Computed values

We ran Boltzmann equation in r2SCAN, with Ti's mass set to 91.2 on TiW2O8 in C2/c (temperature: 300, mass of: Ti, mass: 91.2) and found that its κ$_l$,avg (300 K, BTE, r2SCAN, mass of one element modified) is 2.45 W/m-K, its phonon thermal conductivity κ$_{ph}$ in the highest-κ direction at 300 K, from the Boltzmann equation with r2SCAN and a modified mass for one element is 2.58 W/m-K, its lattice thermal conductivity along the least conductive direction at 300 K (BTE, r2SCAN, one element's atomic mass modified) is 2.24 W/m-K, its κ$_L$,max/κ$_L$,min at 300 K (r²SCAN, BTE, mass of one element modified) is 1.16, its r2SCAN BTE isotope-pure κ$_{ph}$ at T = 300 K, averaged over directions, with one element assigned a different mass is 2.45 W/m-K and its mean relative phonon linewidth at 300 K (BTE, r2SCAN, one element's mass changed) is 3.25 %.